DFT results

Calculations on substitutional C on a Si site at the C54 TiSi2(001)/bcc Ta(110) coincidence interface (1.18 nm² of interface per impurity atom, 6:15 surface cell coincidence, in-plane misorientation 10.7°, Ta slab strained by 1.6% and 0.2%, a axis shortest and c axis longest) with r2SCAN meta-GGA (remark: not checked against measurements; an idealized interface, with no sites tried inside the Ta; a lower, rearranged form isn't counted; the solute relaxes over 1 Å off that site) yield a segregation energy from its most stable form, off the lattice sites beside an empty Si site, in bulk TiSi2 (negative if bound) (most stable site) of -2.40 eV.